DFT (r2SCAN) gives CuAgV2O6 (Immm) a density of 6.248 g/cm³, a mean distance to the nearest neighbour of 1.956 Å, a lattice constant a of 7.268 Å, a lattice constant b of 7.346 Å, a lattice constant c of 7.353 Å and a mean distance from Cu to its 4 nearest neighbours of 1.995 Å.
DFT (PBEsol) predicts that a $\mathrm{v_{N}}^{0}$ center (site 4 of 5) in V$_{2}$W$_{3}$N$_{5}$ (Cm, No. 8) (30-atom supercell, elemental reference states) has a formation energy of 1.4 eV.